Calculated properties

crystal & space group & system & method & work function φ [eV] \\
\hline
orthorhombic CsRh2TlPb5 & Cmmm, #65 & (001)-oriented surface & PBE & 1.30 \\
orthorhombic ScPS & Cmcm, #63 & (010)-oriented surface & r²SCAN & 4.46 \\
orthorhombic BaRu2B2 & Fddd, #70 & (101)-oriented surface & r²SCAN & 2.88 \\
orthorhombic AcIr & Cmcm, #63 & (010)-oriented surface & PBE & 2.36 \\
B33 HfPt & Cmcm & (010) surface & PBE & 4.01 \\
tetragonal Th2Sn & I4/mcm, #140 & (211)-oriented surface & PBE & 3.60 \\
TaNi2 & I4/mmm & (103) surface, no spin & PBE & 4.60 \\
tetragonal PdAgH & P4/mmm, #123 & (101)-oriented surface & r²SCAN & 4.92 \\
tetragonal BaPdZn & P4/nmm, #129 & (001)-oriented surface & r²SCAN & 2.09 \\
tetragonal Y2BiO2 & I4/mmm, #139 & (001)-oriented surface & r²SCAN+rVV10 & 5.39 \\
BaPd & Cmcm & (010) surface & r²SCAN+rVV10 & 2.17 \\
VCo3 & Pm-3m & (111) surface, no spin & PBE & 5.08 \\
tetragonal KNi2Si2 & I4/mmm, #139 & (001)-oriented surface, treated as non-magnetic & PBE & 1.65 \\
CsPd3Te2 & R-3m & (01-12) surface & r²SCAN+rVV10 & 4.39 \\
hexagonal AcPdGe & P63/mmc, #194 & (10-13)-oriented surface & r²SCAN & 3.16 \\
tetragonal Hf5NiSb2 & I4/mcm, #140 & (100)-oriented surface & r²SCAN & 4.24 \\
cubic ZrWTc2 & Fm-3m, #225 & (110)-oriented surface & r²SCAN+rVV10 & 4.57 \\
cubic MgNi2Ga & Fm-3m, #225 & (110)-oriented surface, treated as non-magnetic & r²SCAN & 4.28 \\
trigonal ScZr2Po6 & P-31m, #162 & (0001)-oriented surface & r²SCAN+rVV10 & 5.07 \\
TiS2 & Immm & (001) surface & PBE & 5.63 \\
Zr3W2Ga3B & P63/mcm & (10-10) surface & r²SCAN & 5.05 \\
rhombohedral Ti3Al2N2 & R-3m, #166 & (10-17)-oriented surface & r²SCAN+rVV10 & 3.63 \\
alpha-molybdenum digermanide & - & (100)-oriented surface & r²SCAN & 4.85 \\
orthorhombic NbNi3 & Pmmn, #59 & (001)-oriented surface, treated as non-magnetic & PBE & 4.79 \\